zirconium molybdenum nitride ZrMoN$_2$ (P3m1, no. 156)
functional: PET-OMAD-S (machine-learned potential)
elastic constant C44: 180.1 GPa
Poisson's ratio (Hill average): 0.268
longitudinal speed of sound in a polycrystal: 7.697 km/s
transverse speed of sound in a polycrystal: 4.332 km/s
elastic Debye temperature: 647.9 K

magnesium cadmium zinc oxide MgCd$_2$ZnO$_4$ (P3m1, no. 156)
functional: MACE-MPA-0 (machine-learned potential)
elastic constant C44: 19.60 GPa

Li-Co-Ga compound LiCoGa$_2$ (Fm$\bar{3}$m, no. 225)
functional: r2SCAN meta-GGA
elastic constant C44: 103.3 GPa
Poisson's ratio (Hill average): 0.291
longitudinal speed of sound in a polycrystal: 5.407 km/s
transverse speed of sound in a polycrystal: 2.935 km/s
elastic Debye temperature: 421.8 K

gallium aluminum phosphide GaAlP$_2$ (P$\bar{4}$m2, no. 115)
functional: PET-OMAD-S (machine-learned potential)
elastic constant C44: 56.55 GPa
Poisson's ratio (Hill average): 0.271
Vickers hardness (empirical estimate): 6.574 GPa
longitudinal speed of sound in a polycrystal: 6.533 km/s
transverse speed of sound in a polycrystal: 3.662 km/s
elastic Debye temperature: 444.9 K

Y2PN (P4/mmm)
functional: optB88-vdW
elastic constant C44: 70.95 GPa
Poisson's ratio (Hill average): 0.199
longitudinal speed of sound in a polycrystal: 6.702 km/s
transverse speed of sound in a polycrystal: 4.106 km/s
elastic Debye temperature: 505.9 K

Nb$_5$MoC$_3$P$_3$ (P3m1, no. 156)
functional: PET-MAD-S 1.6 (machine-learned potential)
elastic constant C44: 117.8 GPa
Poisson's ratio (Hill average): 0.294
longitudinal speed of sound in a polycrystal: 7.269 km/s
transverse speed of sound in a polycrystal: 3.925 km/s
elastic Debye temperature: 548.7 K

Ni5Pd (P-3m1)
functional: MACE-MPA-0 (machine-learned potential)
elastic constant C44: 58.27 GPa
Poisson's ratio (Hill average): 0.332
longitudinal speed of sound in a polycrystal: 5.555 km/s
transverse speed of sound in a polycrystal: 2.788 km/s
elastic Debye temperature: 408.8 K

GaIn$_4$P$_4$As (R3m, no. 160)
functional: SevenNet-0 (machine-learned potential)
elastic constant C44: 20.03 GPa
Poisson's ratio (Hill average): 0.305
Vickers hardness (empirical estimate): 3.613 GPa
longitudinal speed of sound in a polycrystal: 4.269 km/s
transverse speed of sound in a polycrystal: 2.263 km/s
elastic Debye temperature: 254.6 K

lanthanum copper vanadium oxide La$_2$CuVO$_6$ (P4/mmm, no. 123)
functional: PET-OMat-S (machine-learned potential)
elastic constant C44: 4.49 GPa
Poisson's ratio (Hill average): 0.419

SnGeO4 (P-421m)
functional: rigid-ion Morse (force field)
elastic constant C44: 140.3 GPa
Poisson's ratio (Hill average): 0.260
longitudinal speed of sound in a polycrystal: 8.039 km/s
transverse speed of sound in a polycrystal: 4.577 km/s
elastic Debye temperature: 688.9 K

TaSi$_4$C$_5$ (R3m, no. 160)
functional: PET-OMat-S (machine-learned potential)
elastic constant C44: 63.57 GPa
Poisson's ratio (Hill average): 0.265
longitudinal speed of sound in a polycrystal: 8.194 km/s
transverse speed of sound in a polycrystal: 4.636 km/s
elastic Debye temperature: 685.2 K

GaInAsSb (P3m1, no. 156)
functional: DFT-LDA
elastic constant C44: 23.13 GPa

Hg$_6$S$_5$Se (P3m1, no. 156)
functional: Stillinger-Weber (force field)
elastic constant C44: 20.90 GPa
Poisson's ratio (Hill average): 0.342
longitudinal speed of sound in a polycrystal: 3.513 km/s
transverse speed of sound in a polycrystal: 1.724 km/s
elastic Debye temperature: 195.6 K

B$_4$NPAs$_2$ (P$\bar{4}$2m, no. 111)
functional: GFN1-xTB (tight binding)
elastic constant C44: 175.1 GPa

indium copper scandium oxide InCuSc$_2$O$_4$ (P$\bar{6}$m2, no. 187)
functional: r2SCAN meta-GGA
elastic constant C44: 30.22 GPa
Poisson's ratio (Hill average): 0.315
longitudinal speed of sound in a polycrystal: 6.508 km/s
transverse speed of sound in a polycrystal: 3.385 km/s
elastic Debye temperature: 473.6 K

Ca-Mg-Ta compound CaMg$_4$Ta (P$\bar{6}$m2, no. 187)
functional: MACE-MPA-0 (machine-learned potential)
elastic constant C44: 3.73 GPa

indium aluminum selenide InAlSe$_3$ (P6$_3$/mmc, no. 194)
functional: SevenNet-l3i5 (machine-learned potential)
elastic constant C44: 27.29 GPa

GaIn6As5Sb2 (R3m)
functional: PET-MAD-S 1.6 (machine-learned potential)
elastic constant C44: 21.53 GPa
Poisson's ratio (Hill average): 0.302
Vickers hardness (empirical estimate): 3.557 GPa
longitudinal speed of sound in a polycrystal: 3.867 km/s
transverse speed of sound in a polycrystal: 2.060 km/s
elastic Debye temperature: 222.0 K

lithium hafnium molybdenum oxide Li$_2$HfMoO$_6$ (R3, no. 146)
functional: PET-OMat-S (machine-learned potential)
elastic constant C44: 76.49 GPa
Poisson's ratio (Hill average): 0.235
longitudinal speed of sound in a polycrystal: 5.978 km/s
transverse speed of sound in a polycrystal: 3.516 km/s
elastic Debye temperature: 524.0 K

wurtzite AlN, with the lattice vectors of GaN
functional: PET-MAD-S 1.6+D3(BJ) (machine-learned potential)
elastic constant C44: 108.6 GPa
Poisson's ratio (Hill average): 0.170
longitudinal speed of sound in a polycrystal: 10.05 km/s
transverse speed of sound in a polycrystal: 6.337 km/s
elastic Debye temperature: 926.1 K
lab value: unstrained AlN (P63mc): C44 118 GPa, Poisson's ratio 0.25 (ceramic, hot-pressed), longitudinal speed of sound 10.45 km/s (ceramic, sintered, 1-2% porosity, typical value); unstrained AlN (hexagonal, P63mc): Debye temperature 903 K (from elastic constants, from single-crystal elastic constants); unstrained AlN (wurtzite, P63mc): transverse speed of sound 6333 m/s

In3PBi2 (P3m1)
functional: PET-OMat-S (machine-learned potential)
elastic constant C44: 13.28 GPa
Poisson's ratio (Hill average): 0.299
longitudinal speed of sound in a polycrystal: 2.974 km/s
transverse speed of sound in a polycrystal: 1.593 km/s
elastic Debye temperature: 161.3 K

SnGe$_3$Si$_8$ (P3m1, no. 156)
functional: SevenNet-l3i5 (machine-learned potential)
elastic constant C44: 34.99 GPa

Li-Mg-Pb-Sn compound Li$_4$Mg$_2$PbSn (R$\bar{3}$m, no. 166)
functional: SevenNet-l3i5 (machine-learned potential)
elastic constant C44: 9.69 GPa

Ta-Co compound TaCo$_2$ (Fd$\bar{3}$m, no. 227)
functional: DFT (PBEsol)
elastic constant C44: 156.7 GPa
largest spin moment on one atom: 0.305 μB
Poisson's ratio (Hill average): 0.281
longitudinal speed of sound in a polycrystal: 5.812 km/s
transverse speed of sound in a polycrystal: 3.209 km/s
elastic Debye temperature: 462.2 K